First-principles data

compound & case & functional & remark & filled Kohn-Sham level of H relative to the conduction band minimum (charge -1) [eV] \\
\hline
hydrogen interstitial (H_i) in amorphous In-Ta oxide with In:Ta = 5:1 & site-averaged & DFT-HSE06 & a learned potential made the glass; probably too shallow; leaves out levels buried in the valence band, so may be too shallow & -2.28 \\